Within r2SCAN+rVV10, tetraisopropoxohafnium adsorbed on clean (111) surface of copper (lateral cell area: 1.48 nm²) is found to have a closest approach of the molecule's O to any surface Cu atom of 2.12 angstrom, a closest approach of the molecule's Hf to any surface Cu atom of 3.16 angstrom, a relative lengthening of the molecule's most elongated Hf-O bond upon adsorption of 4 % and a total Bader charge of the adsorbed molecule of -0.06 e.